First-principles data

crystal	symmetry	system	theory	remark	isotropic hyperfine parameter a(⁶⁹Ga) [MHz]	b(⁶⁹Ga) (axial hf term, A∥ = a + 2b) [MHz]
GaN (gallium(III) nitride)	-	Ga-site Os, charge 0, spin 1/2, about Cs symmetry, nucleus: Ga with 4 N at 1.95 to 1.96 Å, 3.19 Å from the atom with the most spin, mean of 2 alike	DD-PBE0 on HSE06 geometries	the isotropic part lacks core polarization	9.75	-0.56
β-gallium(III) oxide	C2/m, monoclinic	interstitial H atom neighboring Ga-site Zn, charge +1, spin 1/2, on the Ga site with 4 O at a mean 1.84 Å, about C1 symmetry, nucleus: Ga with 4 O at 1.82 to 1.87 Å, 3.25 Å from the atom with the most spin	DD-PBE0 on HSE06 geometries	the isotropic part lacks core polarization	-22.4	0.52
GaP (gallium(III) phosphide)	-	P-site O neighboring Ga-site Cd, charge -1, spin 1/2, about C3v symmetry, nucleus: Ga with 1 O at 2.05 Å and 3 P at 2.38 to 2.40 Å, with the most spin, mean of 3 alike	DD-PBE0 on HSE06 geometries	this charge is never the stable one; probably depends on the cell's size; the isotropic part lacks core polarization	629	16.9
GaAs (gallium(III) arsenide)	-	Ga-site Ir, charge 0, spin 1, about Cs symmetry, nucleus: Ga with 4 As at 2.45 to 2.46 Å, 4.01 Å from the atom with the most spin, mean of 2 alike	PBEsol on HSE06 geometries	the ground state is unsure; the isotropic part lacks core polarization	55.6	2.73